Calculated properties

PBE0@PBE run on Si2GeO6 [C222] finished: calculated smallest valence-to-conduction band gap at the same k-point = 7.392 eV